Calculated properties

r2SCAN molecular dynamics gives the recoil ejection of MoCl from the surface of initially bare Mo(100), then modified (added Cl: 2.5 per nm²) (kick along the outward normal to the group MoCl as a whole with ligands that it shared with its neighbours, which has 9 Mo-Mo and 1 Cl-Mo bonds to the surface and whose Mo lies 2.12 Å below the highest atom, 0.79 nm² cell at 0 K, one trajectory after a recoil of 8.093 eV) a maximum restoring force on MoCl of 4.11 eV/Å, a Δz of MoCl at F_max of 0.62 angstrom, an angle between the MoCl velocity and the surface normal at the moment of escape of 34 deg, an in-plane translational energy of MoCl on leaving the surface of 0.17 eV, a kinetic energy of the MoCl group about its centre of mass as it comes free of 0.24 eV and a kinetic energy of the substrate when the MoCl group clears the surface of 0.27 eV.